Computed values

1. Si3Ge8C (Pm): PET-OMat-S (machine-learned potential) compression modulus 72 GPa
2. Ti2RhAl3 (Pmm2): MACE-MPA-0 (machine-learned potential) compression modulus 138 GPa
3. YAlN2 (P4/mmm): PBEsol compression modulus 186 GPa
4. rock-salt YSb (Fm-3m): r2SCAN compression modulus 64 GPa [experiment: bulk modulus 66 GPa (NaCl type)]
5. Cu2InGaO4 (P-3m1): SevenNet-l3i5 (machine-learned potential) compression modulus 140 GPa
6. AlGaSe3 (R32): MACE-MPA-0 (machine-learned potential) compression modulus 67 GPa
7. Al3PAs2 (I-4m2): RPBE compression modulus 69 GPa
8. rock-salt ZrN (Fm-3m): PBE compression modulus 250 GPa [experiment: bulk modulus 248 GPa]
9. Bi2RuFeO6 (R3): CHGNet 0.3.0 (machine-learned potential) compression modulus 73 GPa
10. Al4PAs2Sb (Amm2): PET-OMat-S (machine-learned potential) compression modulus 63 GPa
11. MnGeS2 (C2/m): PET-OMat-S (machine-learned potential) compression modulus 62 GPa
12. BAlAsSb (Pmm2): PET-OMat-S (machine-learned potential) compression modulus 75 GPa